Within r2SCAN+rVV10, CsLa2I7 [Cmmm] is found to have a magnetization M of 0.00 Bohr magnetons per atom.